First-principles data

When hcp Cu is calculated with r2SCAN, the lowest zone-centre optic mode frequency (negative when imaginary) is 109.0 1/cm.

When post-perovskite NaMgF₃ is calculated with PBEsol, the lowest zone-centre optic mode frequency (negative when imaginary) is 103.7 1/cm, the average high-frequency dielectric constant is 1.977 and the directionally averaged long-wavelength refractive index is 1.406. Measurements on NaMgF3 (neighborite) find a refractive index of 1.364 (at 589 nm, single value for anisotropic crystal).

We ran PBEsol on L12 TaCo₃ (Pm-3m, cubic) and found that its lowest zone-centre optic mode frequency (negative when imaginary) is 172.6 1/cm.

We ran LDA on TiSi₂ (Fm-3m, cubic) and found that its lowest zone-centre optic mode frequency (negative when imaginary) is 199.4 1/cm.

We ran PBEsol on tiemannite (HgSe) (+4.5% biaxial strain in the (001) plane) and found that its lowest zone-centre optic mode frequency (negative when imaginary) is 107.5 1/cm.

When ScInN2 (P4/mmm) (-3% uniaxial strain along [110], other dimensions held) is calculated with PW91, the lowest zone-centre optic mode frequency (negative when imaginary) is 138.6 1/cm.

We ran PW91 on trigonal Te and found that its lowest zone-centre optic mode frequency (negative when imaginary) is 79.54 1/cm.

When MgZnO₂ (P3m1, trigonal) is calculated with PBEsol, the lowest zone-centre optic mode frequency (negative when imaginary) is 131.1 1/cm.

We ran SevenNet-0 (machine-learned potential) on WMo₂ (Fmmm, orthorhombic) and found that its lowest zone-centre optic mode frequency (negative when imaginary) is 76.78 1/cm.

When γ-InSe (R3m) (+2% uniaxial strain along [0001]) is calculated with PBE+D3(BJ), the lowest zone-centre optic mode frequency (negative when imaginary) is 37.87 1/cm.

When Ni₂ReSn (Fm-3m, cubic) is calculated with PBEsol, the lowest zone-centre optic mode frequency (negative when imaginary) is 128.0 1/cm.

We ran PBE on SnSi4Ge5 (I-4m2) (-3.6% biaxial strain in the (001) plane, other dimensions held) and found that its lowest zone-centre optic mode frequency (negative when imaginary) is 44.24 1/cm.